Calculated properties

Calculations on a 2D slab of ZrTe2 (zirconium telluride) (space group P63mc, no. 186) (2 layers thick) with r²SCAN+D3(BJ) yield a mean distance to the nearest neighbour of 2.906 Å, a height between the outermost atoms of 10.43 Å and a mean spacing of the layers of 6.889 Å. Calculations on the (110) facet of Mg-In-Sn-Bi compound MgInSnBi (space group P4mm, no. 99) (d_slab = 9.7 Å) with r2SCAN meta-GGA yield a mean distance to the nearest neighbour of 3.072 Å, a distance between the film's outermost nuclei of 7.608 Å and a shortest distance between two atoms of 2.912 Å. Calculations on the (10-10) facet of Sc-Ni-Al compound ScNiAl (space group P-62m, no. 189) (d_slab = 17.7 Å) with r2SCAN meta-GGA yield a mean distance to the nearest neighbour of 2.541 Å, a distance between the film's outermost nuclei of 16.28 Å and a shortest distance between two atoms of 2.418 Å. With r2SCAN meta-GGA, we obtain for the (010) facet of Ag2PdO2 (silver palladium oxide) (space group Immm, no. 71) (d_slab = 6.7 Å) a mean distance to the nearest neighbour of 2.135 Å, a distance between the film's outermost nuclei of 4.620 Å and a shortest distance between two atoms of 2.033 Å. Calculations on the (100) facet of Nb-Mo-Al compound NbMo2Al8 (space group C2/m, no. 12) (d_slab = 4.5 Å) with r2SCAN meta-GGA yield a mean distance to the nearest neighbour of 2.620 Å, a distance between the film's outermost nuclei of 3.768 Å and a shortest distance between two atoms of 2.363 Å. Calculations on the (10-10) facet of Hf-Zr compound Hf2Zr7 (space group P-62m, no. 189) (d_slab = 22.4 Å) with r2SCAN meta-GGA yield a mean distance to the nearest neighbour of 2.998 Å, a distance between the film's outermost nuclei of 20.09 Å and a shortest distance between two atoms of 2.931 Å. Calculations on the (100) surface of AlAsO4 (space group Cmmm) (12.0 Å film) with r2SCAN meta-GGA yield a mean distance to the nearest neighbour of 1.793 Å, a distance between the film's outermost nuclei of 11.51 Å and a shortest distance between two atoms of 1.718 Å. With DFT (PBEsol), we obtain for the (100) surface of ErMn2Si2 (space group I4/mmm) (7.7 Å film) a mean distance to the nearest neighbour of 2.442 Å, a distance between the film's outermost nuclei of 5.893 Å and a shortest distance between two atoms of 2.297 Å. Calculations on a 2D slab of Sb6Se2Te7 (space group Cm, no. 8) (1L nanosheet) with HSE06+D3 yield a mean distance to the nearest neighbour of 2.947 Å, a height between the outermost atoms of 7.331 Å, a lattice constant a of 4.185 Å and a lattice constant b of 21.79 Å. With DFT (PBEsol), we obtain for the (100) facet of Pd-Ni compound Pd3Ni7 (space group C2/m, no. 12) (d_slab = 12.7 Å) a mean distance to the nearest neighbour of 2.486 Å, a distance between the film's outermost nuclei of 11.43 Å and a shortest distance between two atoms of 2.423 Å. With r2SCAN meta-GGA, we obtain for the (110) facet of Ti-Au-Zn compound TiAuZn2 (space group Fm-3m, no. 225) (d_slab = 6.6 Å) a mean distance to the nearest neighbour of 2.655 Å, a distance between the film's outermost nuclei of 4.879 Å and a shortest distance between two atoms of 2.606 Å. Calculations on the (110) facet of ceria (CeO2) (space group Fm-3m, no. 225) (d_slab = 9.5 Å) with HSE06 hybrid DFT yield a mean distance to the nearest neighbour of 2.252 Å, a distance between the film's outermost nuclei of 7.548 Å and a shortest distance between two atoms of 2.189 Å. With r2SCAN meta-GGA, we obtain for the (010) facet of Y-Rh-Cu compound Y6Rh5Cu (space group Cmmm, no. 65) (d_slab = 21.5 Å) a mean distance to the nearest neighbour of 2.906 Å, a distance between the film's outermost nuclei of 19.53 Å and a shortest distance between two atoms of 2.771 Å. With HSE06 hybrid DFT, we obtain for the (11-20) surface of LaRuSbO6 (space group P312) (7.9 Å film) a mean distance to the nearest neighbour of 1.968 Å, a distance between the film's outermost nuclei of 6.941 Å and a shortest distance between two atoms of 1.794 Å. With HSE06+D3, we obtain for a 2D slab of Hf3S5Te (space group P31m, no. 157) (1L nanosheet) a mean distance to the nearest neighbour of 2.570 Å, a height between the outermost atoms of 3.298 Å and a lattice constant a of 6.362 Å. With DFT (PBEsol), we obtain for the (101) facet of Na4SnSe4 (sodium tin selenide) (space group P-421c, no. 114) (d_slab = 10.8 Å) a mean distance to the nearest neighbour of 2.699 Å, a distance between the film's outermost nuclei of 10.21 Å and a shortest distance between two atoms of 2.500 Å.